| Compound | System | Method | Remark | Result |
|---|---|---|---|---|
| freestanding Hf$_{0.5}$Zr$_{0.5}$O$_{2}$ membrane with (111) faces and 8 cation layers, derived from the polar oIII polymorph (Pca2_1) | spontaneous polarization along c, Hf and Zr on alternating atomic planes, 1 F⁻ per 45 Å² added at the positive surface with an equal number of O exchanged for F at the negative one | PBEsol on r²SCAN+rVV10 geometries | not checked against measurements | γ$_{surf}$ (mean of both faces, relative to the crystal and free HF and H2O at 0 K) 0.81 J/m^2; energy with respect to the bulk monoclinic (P21/c) phase and isolated HF and H$_{2}$O molecules at 0 K 198.7 meV per cation; polymorph energy of the bulk from which the slab was cut, measured from the monoclinic (P21/c) bulk 55.2 meV per cation; energy change ΔE on adding charges to the faces of the bare film by uptake of HF and loss of H$_{2}$O (per pair, negative when favoured) -3.560 eV; ΔE$_{vac}$ (P+ surface minus P− surface) 0.63 eV |
| free-standing (011) slab of monoclinic (P21/c) ZrO$_{2}$ with 8 cation layers | 1 NH$_{3}$(ads) per side per cell, cell area 38 Å² | LDA on r²SCAN+rVV10 geometries | not checked against measurements | γ$_{surf}$ (mean of both faces, relative to the crystal and free NH3 at 0 K) 0.93 J/m^2; excess energy over the bulk monoclinic (P21/c) polymorph and free NH$_{3}$ molecules at 0 K 275.6 meV per cation; ΔE$_{ads}$ per NH$_{3}$ vs. the bare slab (exothermic if negative) -1.794 eV |
| free-standing (011) slab of monoclinic (P21/c) HfO$_{2}$ with 8 cation layers | NH groups replacing surface oxygen one for one, 1 per 37 Å² on each face | LDA on r²SCAN+rVV10 geometries | not checked against measurements | γ$_{surf}$ (mean of both faces, relative to the crystal and free NH3 and H2O at 0 K) 2.24 J/m^2; energy with respect to the bulk monoclinic (P21/c) phase and isolated NH$_{3}$ and H$_{2}$O molecules at 0 K 651.7 meV per cation; reaction energy relative to the bare film per O replaced by NH, with NH$_{3}$ consumed and H$_{2}$O released (negative if favorable) 0.951 eV |